First-principles data

formula	case	functional	remark	result
amorphous In-Ga-Zn oxide (In:Ga:Zn = 1:2:1)	O atom (neighbours Ga at 1.89 Å (which has 5 O), Ga at 1.98 Å (5 O), In at 2.16 Å (5 O); 2.41 Å from the defect) at interstitial H (charge 0; as H on metal; nearest metals Ga at 1.7 Å, Ga at 2.7 Å, In at 2.9 Å, Ga at 3.0 Å and Ga at 3.1 Å)	LAK on r2SCAN geometries	a learned potential made the glass; this form is never the stable one in HSE06	isotropic component of the ¹⁷O hyperfine tensor -23.9 MHz; principal value of A(¹⁷O) with the smallest magnitude -10.6 MHz; oxygen-17 principal hyperfine parameter A of intermediate magnitude -10.8 MHz; largest-magnitude principal value of the ¹⁷O hyperfine tensor -50.4 MHz
the reaction MoHCp(CO)3(g) + 10/3 O3(g) → Mo(s) + 5 CO2(g) + 3 CO(g) + 3 H2(g)	-	ωB97M-V with measured sublimation enthalpies	this method missed its lab check	ΔH_rxn(298 K) -26.51 eV
third transition state in the aqueous cleavage of the Si-O bond of Si(CH3)(OH)2-OSiH3 (a cluster model of a low-k organosilicate) by two HF	3 further explicit waters, etchant at 1 mol/L, its parts already together, associative path; at this point: Si-O breaks	B3LYP-D4/C-PCM	-	Si–O(leaving group) distance 2.319 angstrom; absolute value of the imaginary frequency 114 cm-1
a shorted capacitor of wurtzite AlN (0001) between Zr-ended ZrB2(0001) electrodes	8 cation planes thick, AlB2-type ZrB2 strained to fit the film, abrupt single-domain model	r2SCAN+rVV10	not checked against measurements	Ez in the film (+z along the out-of-plane polarization) 12.3 MV/cm
pair of neutral Cl and Ni atoms in vacuum	lowest electronic state found, classical scattering, repulsive part of the potential, Cl projectile on a stationary Ni target, lab-frame energy	scalar-relativistic r2SCAN	not checked against measurements	nuclear stopping cross-section εn at an incident energy of 160 eV 219 eV Å²; nuclear stopping cross-section εn at an incident energy of 481 eV 399 eV Å²; nuclear stopping cross-section εn at an incident energy of 1604 eV 713 eV Å²; nuclear stopping cross-section εn at an incident energy of 4812 eV 1010 eV Å²
vacant O site in amorphous In–Ga–Zn oxide (In:Ga:Zn = 4:2:3)	site average, EF at the conduction-band edge, referenced to ½O2	HSE06 (relaxed in HSE06)	a learned potential made the glass; not checked against measurements	formation energy at charge +2 3.08 eV
the reaction Co(CO)3(NO)(g) + 2/3 Si3H8(g) → CoSi2(s) + 3 CO(g) + 8/3 H2(g) + NO(g)	-	rev-vdW-DF2	this method missed its lab check, putting depositions too far uphill	reaction energy without zero-point or thermal corrections 1.96 eV; Gibbs free energy of reaction at 200 °C and 1 bar partial pressure of each gas -1.18 eV; Gibbs free energy of reaction at 300 °C and 1 bar partial pressure of each gas -1.77 eV; Gibbs free energy of reaction at 400 °C and 1 bar partial pressure of each gas -2.36 eV
O-site N dopant in low-density a-InGaZnO4 (5.53 g/cc)	site: O, original bonds: O–Ga 1.81 Å, O–Ga 1.90 Å, O–In 2.14 Å	HSE06 (relaxed in HSE06)	a learned potential made the glass; not checked against measurements, and a related check on crystals missed; one site in one model	effective correlation energy U 0.76 eV